Simulation summary

the (11-20) Rb2NaIrCl6 surface (P-3m1, No. 164) (d_slab = 10.5 Å) was studied in HSE, where its VBM depth below vacuum equals 6.3 eV.